Calculated properties

LAK on r2SCAN geometries run on amorphous In-Zn oxide (In:Zn = 2:1), In atom (bonded to 5 O at 2.07 to 2.16 Å), defect-free, quenched sample 4 (remark: such values missed their lab check, which had only other elements; a learned potential made the glass) finished: nuclear quadrupole interaction constant C_Q(¹¹⁵In) = 187 MHz
LAK on r2SCAN geometries run on In₂O₃ in the amorphous phase, In atom (bonded to 6 O at 2.13 to 2.29 Å), quenched sample no. 7, free of defects (remark: such values missed their lab check, which had only other elements; a learned potential made the glass) finished: nuclear quadrupole interaction constant C_Q(¹¹⁵In) = 165 MHz
HSE06 on r2SCAN geometries run on a-InGaZnO (In:Ga:Zn = 3:2:1), In atom (bonded to 6 O; 3.78 Å from the defect) at interstitial H (charge -1; as H on metal; nearest metals In at 1.8 Å, In at 2.2 Å, Ga at 3.0 Å, Zn at 3.6 Å and In at 3.7 Å) (remark: such values missed their lab check, which had only other elements; a learned potential made the glass; usually not the lowest form at this charge; includes a lasting rearrangement of the glass) finished: nuclear quadrupole interaction constant C_Q(¹¹⁵In) = -344 MHz
LAK on r2SCAN geometries run on a-InGaZnO (In:Ga:Zn = 3:1:1), In atom (bonded to 5 O at 2.05 to 2.24 Å), quenched sample no. 7, free of defects (remark: such values missed their lab check, which had only other elements; a learned potential made the glass) finished: nuclear quadrupole interaction constant C_Q(¹¹⁵In) = 278 MHz
r2SCAN with semicore states run on amorphous In-Ga oxide (In:Ga = 2:1), In atom (bonded to 7 O at 2.10 to 2.44 Å), defect-free, quenched sample 8 (remark: such values missed their lab check, which had only other elements; a learned potential made the glass) finished: nuclear quadrupole interaction constant C_Q(¹¹⁵In) = 186 MHz
HSE06 on r2SCAN geometries run on amorphous InZnO_x (In/Zn = 5/1), In atom (bonded to 5 O; 3.96 Å from the defect) at an O vacancy (charge +2; the missing O was bonded to 3 In; nearest metals In at 2.3 Å, In at 2.5 Å, In at 3.0 Å, In at 3.6 Å and In at 3.7 Å) (remark: such values missed their lab check, which had only other elements; a learned potential made the glass; includes a lasting rearrangement of the glass) finished: nuclear quadrupole interaction constant C_Q(¹¹⁵In) = 177 MHz
r2SCAN run on amorphous In-Ga oxide (In:Ga = 3:1), In atom (bonded to 5 O; to 6 O without the defect; 3.87 Å from the defect) at interstitial H (charge -1; as H on metal; nearest metals In at 1.8 Å, In at 2.0 Å, Ga at 2.9 Å, In at 3.1 Å and In at 3.3 Å) (remark: such values missed their lab check, which had only other elements; a learned potential made the glass; usually not the lowest form at this charge) finished: nuclear quadrupole interaction constant C_Q(¹¹⁵In) = -240 MHz, EFG asymmetry parameter η = 0.60